{"compound": "HfZrO4", "space_group": "Pc", "system": "Al on Hf's site next to Ta on Hf's site, polar orthorhombic phase, Hf and Zr in alternate (001) planes, charge +1, spin 1/2, about C1 symmetry, nucleus: O with 1 Al at 1.95 Å, 1 Zr at 2.37 Å and 1 Hf at 2.47 Å, with the most spin", "method": "r2SCAN on HSE06 geometries", "remark": "in a test radical the isotropic part was over 25% off the all-electron value", "a_iso(¹⁷O) [MHz]": -90.5, "¹⁷O anisotropic HFCC A_aniso (A∥ = A_iso + 2A_aniso) [MHz]": -110}
{"compound": "monoclinic Ga2O3", "system": "In_Ga-Be_Ga associate, charge +1, spin 1, on the Ga site with 4 O at a mean 1.84 Å and the Ga site with 6 O at a mean 2.00 Å, about C1 symmetry, nucleus: O with 3 Ga at 1.87 to 2.00 Å, 4.55 Å from the atom with the most spin", "method": "hybrid DFT (HSE06)", "a_iso(¹⁷O) [MHz]": -25.7, "¹⁷O anisotropic HFCC A_aniso (A∥ = A_iso + 2A_aniso) [MHz]": -19.5, "¹⁷O quadrupole coupling constant [MHz]": 1.38, "quadrupolar asymmetry parameter η_Q": 0.15, "spin-up minus spin-down electron count in the atom's Voronoi cell [electrons]": 0.229, "net s-electron spin within the atom's projector augmented-wave sphere [electrons]": 0.008}
{"compound": "m-HfO2", "system": "La_Hf-In_Hf associate, charge -1, spin 1/2, about C1 symmetry, nucleus: O with 1 O at 2.12 Å and 3 Hf at 2.16 to 2.18 Å, with the most spin", "method": "hybrid DFT (HSE06)", "remark": "this charge is never the stable one", "a_iso(¹⁷O) [MHz]": -72.8, "¹⁷O anisotropic HFCC A_aniso (A∥ = A_iso + 2A_aniso) [MHz]": -80.1, "¹⁷O quadrupole coupling constant [MHz]": -7.33, "quadrupolar asymmetry parameter η_Q": 0.18, "spin-up minus spin-down electron count in the atom's Voronoi cell [electrons]": 0.489, "net s-electron spin within the atom's projector augmented-wave sphere [electrons]": 0.012}
{"compound": "α-Al2O3", "system": "Si_Al-Hf_Al associate, charge +1, spin 1/2, about C3 symmetry, nucleus: O with 1 Si at 1.68 Å and 3 Al at 1.91 to 2.10 Å, 1.68 Å from the atom with the most spin, mean of 3 alike", "method": "PBEsol on HSE06 geometries", "remark": "this charge is never the stable one", "a_iso(¹⁷O) [MHz]": -28.9, "¹⁷O anisotropic HFCC A_aniso (A∥ = A_iso + 2A_aniso) [MHz]": -4.14, "¹⁷O quadrupole coupling constant [MHz]": -3.21, "spin-up minus spin-down electron count in the atom's Voronoi cell [electrons]": 0.025}
{"compound": "cubic Y2O3", "space_group": "Ia-3", "system": "Fe_Y, charge -2, spin 3/2, on the Y site with 6 O at a mean 2.28 Å, about C1 symmetry, nucleus: O with 4 Y at 2.23 to 2.29 Å, 3.57 Å from the atom with the most spin", "method": "hybrid DFT (HSE06)", "a_iso(¹⁷O) [MHz]": 2.59, "¹⁷O anisotropic HFCC A_aniso (A∥ = A_iso + 2A_aniso) [MHz]": 0.30, "¹⁷O quadrupole coupling constant [MHz]": -0.75, "quadrupolar asymmetry parameter η_Q": 0.38, "spin-up minus spin-down electron count in the atom's Voronoi cell [electrons]": -0.027, "net s-electron spin within the atom's projector augmented-wave sphere [electrons]": -0.001}
{"compound": "rock-salt MgO", "system": "N_O-B_Mg associate, charge +1, spin 1/2, about Cs symmetry, nucleus: O with 6 Mg at 2.00 to 2.14 Å, 3.18 Å from the atom with the most spin, mean of 2 alike", "method": "PBEsol on HSE06 geometries", "remark": "this charge is never the stable one", "a_iso(¹⁷O) [MHz]": 0.30, "¹⁷O anisotropic HFCC A_aniso (A∥ = A_iso + 2A_aniso) [MHz]": -1.10, "¹⁷O quadrupole coupling constant [MHz]": -0.33, "spin-up minus spin-down electron count in the atom's Voronoi cell [electrons]": 0.005}
{"compound": "monoclinic ZrO2", "space_group": "P21/c", "system": "Ta on Zr's site next to interstitial H, charge +1, spin 1/2, about C1 symmetry, nucleus: O with 1 Ta at 2.15 Å and 3 Zr at 2.18 to 2.28 Å, 2.15 Å from the atom with the most spin", "method": "hybrid DFT (HSE06)", "remark": "this charge is never the stable one", "a_iso(¹⁷O) [MHz]": -1.02, "¹⁷O anisotropic HFCC A_aniso (A∥ = A_iso + 2A_aniso) [MHz]": -3.19, "¹⁷O quadrupole coupling constant [MHz]": 1.03, "quadrupolar asymmetry parameter η_Q": 0.54, "spin-up minus spin-down electron count in the atom's Voronoi cell [electrons]": 0.028, "p-projected spin magnetization within the atom's PAW sphere [electrons]": 0.005}
{"compound": "rutile GeO2", "system": "Co_Ge, charge 0, spin 1/2, about D2h symmetry, nucleus: O with 2 Ge at 1.86 to 1.91 Å and 1 Co at 1.87 Å, 1.87 Å from the atom with the most spin, mean of 4 alike", "method": "hybrid DFT (HSE06)", "a_iso(¹⁷O) [MHz]": -1.14, "¹⁷O anisotropic HFCC A_aniso (A∥ = A_iso + 2A_aniso) [MHz]": 6.49, "¹⁷O quadrupole coupling constant [MHz]": 8.85, "quadrupolar asymmetry parameter η_Q": 0.27, "spin-up minus spin-down electron count in the atom's Voronoi cell [electrons]": -0.009, "p-projected spin magnetization within the atom's PAW sphere [electrons]": -0.009}
{"compound": "tetragonal SrTiO3", "system": "W_Ti, charge +1, spin 1/2, about C1 symmetry, nucleus: O with 1 Ti at 1.96 Å, 1 W at 1.97 Å and 2 Sr at 2.72 to 2.81 Å, 1.97 Å from the atom with the most spin", "method": "r2SCAN on HSE06 geometries", "remark": "some of the distortion may be the host's own; in a test radical the isotropic part was over 25% off the all-electron value", "a_iso(¹⁷O) [MHz]": 1.76, "¹⁷O anisotropic HFCC A_aniso (A∥ = A_iso + 2A_aniso) [MHz]": -1.13}
{"compound": "HfSiO4", "space_group": "I41/amd", "system": "N on O's site next to Si on Hf's site, charge -2, spin 1/2, about C1 symmetry, nucleus: O with 2 Si at 1.64 to 1.77 Å and 1 Hf at 2.31 Å, 1.77 Å from the atom with the most spin", "method": "hybrid DFT (HSE06)", "a_iso(¹⁷O) [MHz]": -84.6, "¹⁷O anisotropic HFCC A_aniso (A∥ = A_iso + 2A_aniso) [MHz]": -7.39, "¹⁷O quadrupole coupling constant [MHz]": -4.56, "quadrupolar asymmetry parameter η_Q": 0.83, "spin-up minus spin-down electron count in the atom's Voronoi cell [electrons]": 0.051, "net s-electron spin within the atom's projector augmented-wave sphere [electrons]": 0.009}